First-principles data

When tetragonal Ag5CdEu [I-4m2] is calculated with r²SCAN, the magnetization M is 1.03 μ_B/atom.
When orthorhombic LiNOTi [Pmmn] is calculated with r2SCAN+rVV10, the magnetization M is 0.00 μ_B/atom.
We ran r²SCAN on rhombohedral O6ScSr3Y [R-3c] and found that its magnetization M is 0.00 μ_B/atom.
When Ba2RhTaO6 [Fm-3m] is calculated with r²SCAN, the magnetization M is 0.00 μ_B/atom.
We ran r²SCAN on hexagonal AsCa2CuF2 [P6_3/mmc] and found that its magnetization M is 0.00 μ_B/atom.
We ran r2SCAN+rVV10 on cubic AlLa3SrTe3 [Pm-3m] and found that its magnetization M is 0.00 μ_B/atom.
When monoclinic B2HoMoSi [P2_1/m] is calculated with r²SCAN (remark: 4f moments left out), the magnetization M is 0.00 μ_B/atom.
When CdI2-type magnesium iodide [P-3m1] is calculated with HSE06+D3, the magnetization M is 0.00 μ_B/atom.
We ran r²SCAN on rhombohedral BiCuO2 [R-3m] and found that its magnetization M is 0.00 μ_B/atom.
We ran r2SCAN+rVV10 on Li2Si2O5 [Ccc2] and found that its magnetization M is 0.00 μ_B/atom.
When SmRh2Si2 [I4/mmm] is calculated with r²SCAN (remark: 4f moments left out), the magnetization M is 0.00 μ_B/atom.
When MgCu4Sn-type LaMgNi4 is calculated with GGA-PBE, the magnetization M is 0.00 μ_B/atom.